DFT results

PtNiCu₃ (C2), Fe_Ni defect, 1 out of 7 by r2SCAN meta-GGA → lattice parameter a 4.430 Å, length of lattice vector b 12.96 Å, unit cell dimension c 2.656 Å, ⟨dNN⟩ (dopant site, 12-fold coordination) 2.562 Å, volumetric strain based on volume per atom 0.664 %
Pt₆AgSn (P4/mmm), Mg_Ag defect, 1 out of 4 by r2SCAN meta-GGA → lattice parameter a 4.007 Å, unit cell dimension c 7.925 Å, ⟨dNN⟩ (dopant site, 12-fold coordination) 2.792 Å, volumetric strain based on volume per atom -0.340 %
BaSr2CaTe4 (P2/m), Sb substituting for Te (next to 1 Ba, 2 Ca and 3 Sr), 1 in 16 by HSE06 hybrid DFT → lattice parameter a 8.259 Å, length of lattice vector b 4.756 Å, unit cell dimension c 8.194 Å, ⟨dNN⟩ (dopant site, 6-fold coordination) 3.382 Å, volumetric strain based on volume per atom 0.203 %
NbIr₂Co (P4/mmm), Mn_Co defect, 1 out of 8 by r2SCAN meta-GGA (remark: doubtful) → lattice parameter a 3.895 Å, unit cell dimension c 3.740 Å, ⟨dNN⟩ (dopant site, 12-fold coordination) 2.740 Å, volumetric strain based on volume per atom 2.013 %
Zr₅ZnSn₃ (P6₃/mcm), Hg_Zn defect, 1 out of 4 by r2SCAN meta-GGA → lattice parameter a 8.696 Å, unit cell dimension c 5.917 Å, ⟨dNN⟩ (dopant site, 8-fold coordination) 2.876 Å, volumetric strain based on volume per atom 0.948 %
Ta₂WMo₅N₈ (P3m1), vanadium substitutional on Mo (site 4 of 5), x_V = 6.67% by r2SCAN meta-GGA → lattice parameter a 2.852 Å, unit cell dimension c 22.98 Å, ⟨dNN⟩ (dopant site, 6-fold coordination) 2.101 Å, volumetric strain based on volume per atom -0.594 %
ordered Cd₀.₂₅Zn₀.₇₅S (P-4m2), Ga_Zn defect (site 1 of 2), 1 out of 12 by r2SCAN meta-GGA → lattice parameter a 3.897 Å, unit cell dimension c 11.16 Å, ⟨dNN⟩ (dopant site, 4-fold coordination) 2.414 Å, volumetric strain based on volume per atom 1.362 %
1T-PtSe₂ (P-3m1) by r2SCAN+rVV10 → lattice parameter a 3.728 Å, unit cell dimension c 5.286 Å; vs experimental value: a = 3.732, c = 5.072 Å (CdI2 type)
Pd₆BiO₈ (Fm-3m) by r2SCAN meta-GGA → lattice parameter a 9.642 Å
Al2AsSb (Pmm2), Se substituting for Sb (site 1 of 2), 1 in 12 by r2SCAN meta-GGA → lattice parameter a 4.185 Å, length of lattice vector b 12.57 Å, unit cell dimension c 5.864 Å, ⟨dNN⟩ (dopant site, 4-fold coordination) 2.578 Å, volumetric strain based on volume per atom -1.171 %
Y₃MoO₆ (R-3), Ti_Y defect, x_Ti = 8.33% by r2SCAN meta-GGA (remark: doubtful) → lattice parameter a 9.431 Å, unit cell dimension c 10.80 Å, ⟨dNN⟩ (dopant site, 6-fold coordination) 2.132 Å, volumetric strain based on volume per atom -1.922 %
perovskite YGaO₃ (Pnma), Hf_Y defect, 1 out of 8 by r2SCAN meta-GGA → lattice parameter a 5.574 Å, length of lattice vector b 7.585 Å, unit cell dimension c 5.241 Å, ⟨dNN⟩ (dopant site, 8-fold coordination) 2.304 Å, volumetric strain based on volume per atom 0.946 %